DFT results

Within DFT (LDA), a neutral V_{In} center (site 2 of 2) in rhombohedral AlGaIn2S6 (space group R3) (30-atom cell) is found to have a calculated widest DOS gap near the Fermi level EF of 0.866 eV and a calculated highest occupied to lowest unoccupied eigenvalue gap of 0.000 eV. The (100) surface of orthorhombic GeSc2Se2Te2 (space group Imm2) (8.5 Å film) was studied in DFT-HSE06, where its electron affinity equals 3.8 eV. A neutral Si-on-Sn antisite (next to 1 Ge and 3 Si) in SnGeSi (space group P3m1) (36-atom cell, from the pure elements) was studied in PBE+D3(BJ) (remark: doubtful: it includes the strain energy of another functional's geometry), where its formation enthalpy equals 0.0 eV. Within vdW-DF-C09, orthorhombic Al3As4In (space group Amm2) is found to have an average electron effective mass of 0.11 m0. As measured, MoN (hexagonal, ordered, P63mc) has a band gap of 0 eV (a metal, no gap). Within WC, WC-type MoN (space group P-6m2) is found to have a calculated bandgap of 0.0 eV. Experiment gives undoped S2W (P63/mmc) a band gap of 1.4 eV (indirect, bulk). A Cl_{S} center in 2H-S2W (under +2.4% of biaxial strain in the (0001) plane, 1 in 16) was studied in r²SCAN+rVV10, where its calculated widest DOS gap near the Fermi level EF equals 0.567 eV and its calculated highest occupied to lowest unoccupied eigenvalue gap equals 0.000 eV. Within DFT-PBE, a neutral V_{O} center (site 4 of 6) in monoclinic O4SiTi (space group P2) (36-atom cell) is found to have a mean outward NN displacement Δr around the defect of -0.330 Å and a greatest distance moved by any host atom of 0.369 Å. A neutral H_{i} center in tetragonal CaN2 (space group I4/mmm) (24-atom cell, N-rich) was studied in DFT-PBE, where its formation enthalpy equals 0.9 eV. As measured, GaInO3 (β-Ga2O3 type, C2/m) has a band gap of 3.3 eV (approximate). Within DFT-PBEsol, rhombohedral GaInO3 (space group R3c) is found to have a calculated widest DOS gap near the Fermi level EF of 1.673 eV and a calculated highest occupied to lowest unoccupied eigenvalue gap of 1.673 eV. A nanosheet of rhombohedral Bi2S3 (space group R-3m) (1 layer) was studied in r²SCAN+D3(BJ), where its average nearest-neighbor distance equals 2.773 Å, its thickness between the outermost atoms equals 6.618 Å and its unit cell dimension a equals 4.005 Å. Within DFT-PBE, monoclinic Al6AsN4P (space group Cm) is found to have a GH of 75.94 GPa, a Young's modulus E in the Hill approximation of 191.5 GPa, a highest phonon frequency at q = 0 for the cell used in the calculation of 632.5 cm⁻¹, an E_mix (ref. Al3N2P and Al3N2As, both Imm2) of 2.658 meV/atom, a Poisson's ratio from the Hill-averaged bulk and shear moduli of 0.261 and a Vickers hardness predicted by an empirical model of 11.47 GPa. The (11-20) surface of RbYS2 (space group R-3m) (8.2 Å film) was studied in DFT-r2SCAN, where its IP equals 4.7 eV.